Computed values

Formula & Space group & Theory & Unscreened Drude ħω_p [eV] & Lowest of the three principal unscreened plasma energies [eV] & Lowest plasmon excitation energy [eV] & Solar energy absorption of an opaque layer [%] & Visible light transmittance of a 10 nm film [%] & Bandwidth of hyperbolic dispersion [eV] \\
\hline
Sc2NiAs & Amm2 & r2SCAN & 3.00 & 2.06 & 16.19 & 51 & 24 & 0.11 \\